[DFT-r2SCAN] tetragonal Sc₃Ir₂Cu (space group P4/mmm, No. 123), point defect Ir_{Sc}× (14-fold site), calculated in a cell of 24 atoms: average outward breathing displacement of the defect's nearest neighbours = -0.034 angstrom, largest atomic shift in the host crystal = 0.129 angstrom
[DFT-r2SCAN] rhombohedral Cu₃NbS₃Se (space group R3m, No. 160), point defect Va_{S}×, calculated in a cell of 32 atoms: average outward breathing displacement of the defect's nearest neighbours = 0.012 angstrom, largest atomic shift in the host crystal = 0.127 angstrom
[DFT-r2SCAN] tetragonal MgRu₂Ge₂ (space group P4/mbm, No. 127), point defect Ru_{Mg}×, calculated in a cell of 30 atoms: average outward breathing displacement of the defect's nearest neighbours = -0.032 angstrom, largest atomic shift in the host crystal = 0.242 angstrom
[DFT-r2SCAN] trigonal ordered In₀.₁₂₅Ga₀.₅Al₀.₃₇₅N (space group P3m1, No. 156), point defect Va_{Al}× (site 1 of 3), calculated in a cell of 48 atoms: average outward breathing displacement of the defect's nearest neighbours = 0.291 angstrom, largest atomic shift in the host crystal = 0.314 angstrom
[DFT-r2SCAN] orthorhombic ordered Cd₀.₅Hg₀.₅S₀.₅Te₀.₅ (space group I2₁2₁2₁, No. 24), point defect Va_{S}×, calculated in a cell of 32 atoms: average outward breathing displacement of the defect's nearest neighbours = 0.011 angstrom, largest atomic shift in the host crystal = 0.911 angstrom
[DFT-r2SCAN] orthorhombic Ti₂NbCo₃ (space group Imma, No. 74), point defect Co_{Ti}× (12-fold site), calculated in a cell of 24 atoms: average outward breathing displacement of the defect's nearest neighbours = -0.021 angstrom, largest atomic shift in the host crystal = 0.263 angstrom
[DFT-r2SCAN] cubic K₂NbRuO₆ (space group Fm3̄m, No. 225), point defect Va_{K}×, calculated in a cell of 30 atoms: average outward breathing displacement of the defect's nearest neighbours = 0.004 angstrom, largest atomic shift in the host crystal = 0.070 angstrom
[DFT-r2SCAN] tetragonal TaAu₅ (space group P4/mmm, No. 123), point defect Va_{Ta}×, calculated in a cell of 24 atoms: average outward breathing displacement of the defect's nearest neighbours = -0.055 angstrom, largest atomic shift in the host crystal = 0.085 angstrom
[DFT-PBEsol] monoclinic ordered PtS₀.₅Se₀.₇₅Te₀.₇₅ (space group Pm, No. 6), point defect Va_{Se}× (site 1 of 3), calculated in a cell of 24 atoms: average outward breathing displacement of the defect's nearest neighbours = 0.016 angstrom, largest atomic shift in the host crystal = 0.151 angstrom
[DFT-r2SCAN] tetragonal ordered W₁.₅Mo₀.₅CuAl₅ (space group P4/mmm, No. 123), point defect Va_{W}× (next to 8 Al and 4 Cu), calculated in a cell of 32 atoms: average outward breathing displacement of the defect's nearest neighbours = -0.039 angstrom, largest atomic shift in the host crystal = 0.134 angstrom
[DFT-HSE06] monoclinic Cs₂Al₂P₂S (space group C2/m, No. 12), point defect Va_{S}×, calculated in a cell of 35 atoms: average outward breathing displacement of the defect's nearest neighbours = -0.197 angstrom, largest atomic shift in the host crystal = 0.197 angstrom
[DFT-r2SCAN] hexagonal Nb₄AlC₂As (space group P6̄m2, No. 187), point defect As_{Nb}× (site 2 of 2), calculated in a cell of 32 atoms: average outward breathing displacement of the defect's nearest neighbours = 0.038 angstrom, largest atomic shift in the host crystal = 0.300 angstrom
[DFT-r2SCAN] tetragonal Ni₉InSn₂ (space group P4/mmm, No. 123), point defect Va_{Sn}×, calculated in a cell of 48 atoms: average outward breathing displacement of the defect's nearest neighbours = -0.105 angstrom, largest atomic shift in the host crystal = 0.120 angstrom
[DFT-r2SCAN] cubic NiGe₂ (space group Fm3̄m, No. 225), point defect Ge_{Ni}×, calculated in a cell of 24 atoms: average outward breathing displacement of the defect's nearest neighbours = 0.139 angstrom, largest atomic shift in the host crystal = 0.139 angstrom
[DFT-r2SCAN] Rb2PdPtO4 (space group Pm), neutral Pt vacancy, 32-atom cell: average outward breathing displacement of the defect's nearest neighbours = 0.358 angstrom, largest atomic shift in the host crystal = 0.389 angstrom
[DFT-r2SCAN] Sr4N2BrI (space group R-3m), neutral Sr vacancy (site 1 of 2), 32-atom cell: average outward breathing displacement of the defect's nearest neighbours = 0.236 angstrom, largest atomic shift in the host crystal = 0.238 angstrom
[DFT-r2SCAN] tetragonal TaNb₂Ir (space group P4₂/mmc, No. 131), point defect Va_{Ta}×, calculated in a cell of 32 atoms: average outward breathing displacement of the defect's nearest neighbours = -0.030 angstrom, largest atomic shift in the host crystal = 0.177 angstrom
[r2SCAN+D3(BJ)] trigonal SrH₂S₂ (space group P3̄m1, No. 164), point defect Va_{H}×, calculated in a cell of 45 atoms: average outward breathing displacement of the defect's nearest neighbours = -0.003 angstrom, largest atomic shift in the host crystal = 0.078 angstrom
[DFT-r2SCAN] tetragonal LiYS₂ (space group I4₁/amd, No. 141), point defect Va_{Y}×, calculated in a cell of 32 atoms: average outward breathing displacement of the defect's nearest neighbours = -0.002 angstrom, largest atomic shift in the host crystal = 0.286 angstrom
[DFT-r2SCAN] monoclinic Li₂MgRuO₄ (space group P2/m, No. 10), point defect Va_{O}× (next to 3 Li, 1 Mg and 2 Ru), calculated in a cell of 32 atoms: average outward breathing displacement of the defect's nearest neighbours = 0.042 angstrom, largest atomic shift in the host crystal = 0.254 angstrom
[DFT-r2SCAN] InGa4AlSb6 (space group Cm), neutral Ga-on-Sb antisite (site 3 of 4), 36-atom cell: average outward breathing displacement of the defect's nearest neighbours = -0.164 angstrom, largest atomic shift in the host crystal = 0.232 angstrom
[DFT-r2SCAN] tetragonal ordered W₀.₅Mo₁.₅N (space group P4̄m2, No. 115), point defect Mo_{W}×, calculated in a cell of 24 atoms: average outward breathing displacement of the defect's nearest neighbours = 0.073 angstrom, largest atomic shift in the host crystal = 0.223 angstrom
[DFT-r2SCAN] monoclinic ordered In₀.₃₇₅Ga₀.₆₂₅P₀.₈₇₅As₀.₁₂₅ (space group Cm, No. 8), point defect Va_{P}× (site 4 of 7), calculated in a cell of 32 atoms: average outward breathing displacement of the defect's nearest neighbours = -0.074 angstrom, largest atomic shift in the host crystal = 0.734 angstrom
[DFT-r2SCAN] monoclinic TaSi₇C₈ (space group Cm, No. 8), point defect Ta_{Si}× (site 7 of 7), calculated in a cell of 32 atoms: average outward breathing displacement of the defect's nearest neighbours = 0.133 angstrom, largest atomic shift in the host crystal = 0.175 angstrom
[DFT-r2SCAN] barite (BaSO₄), point defect Va_{Ba}×, calculated in a cell of 48 atoms: average outward breathing displacement of the defect's nearest neighbours = 0.097 angstrom, largest atomic shift in the host crystal = 0.218 angstrom
[DFT-r2SCAN] Al3PAsSb (space group C222), neutral Sb vacancy (site 2 of 2), 72-atom cell: average outward breathing displacement of the defect's nearest neighbours = -0.434 angstrom, largest atomic shift in the host crystal = 0.636 angstrom
[DFT-r2SCAN] orthorhombic BaCaZnS₃ (space group Cmcm, No. 63), point defect Va_{Ca}×, calculated in a cell of 36 atoms: average outward breathing displacement of the defect's nearest neighbours = 0.045 angstrom, largest atomic shift in the host crystal = 0.136 angstrom
[DFT-PBEsol] monoclinic LaAg₄Zn₈ (space group C2/m, No. 12), point defect Va_{Ag}× (site 1 of 2), calculated in a cell of 26 atoms: average outward breathing displacement of the defect's nearest neighbours = -0.104 angstrom, largest atomic shift in the host crystal = 0.149 angstrom
[DFT-r2SCAN] tetragonal RuRhPt₂Al₄ (space group P4mm, No. 99), point defect Va_{Al}× (next to 8 Pt), calculated in a cell of 32 atoms: average outward breathing displacement of the defect's nearest neighbours = -0.019 angstrom, largest atomic shift in the host crystal = 0.068 angstrom
[r2SCAN+rVV10] Ge2BiGaTe5 (space group R3m), neutral Ge vacancy (site 2 of 2), 36-atom cell: average outward breathing displacement of the defect's nearest neighbours = 0.006 angstrom, largest atomic shift in the host crystal = 0.388 angstrom
[DFT-r2SCAN] monoclinic Y₂PtZn₅ (space group P2₁/m, No. 11), point defect Zn_{Pt}×, calculated in a cell of 32 atoms: average outward breathing displacement of the defect's nearest neighbours = -0.067 angstrom, largest atomic shift in the host crystal = 0.139 angstrom
[DFT-r2SCAN] cubic Au₃TaSe₄ (space group P4̄3m, No. 215), point defect Va_{Au}×, calculated in a cell of 32 atoms: average outward breathing displacement of the defect's nearest neighbours = -0.198 angstrom, largest atomic shift in the host crystal = 0.198 angstrom